compound, system, method, remark, "segregation energy E_seg (zero: solute substituting in bulk RhAl, negative: bound) [eV]"
"RhAl (CsCl prototype), Σ3 (111)[1-10] symmetric tilt grain boundary, Ge on Al site", "substitutional at the most compressed Al site, one solute per 0.61 nm²", r²SCAN, not checked against measurements, -0.18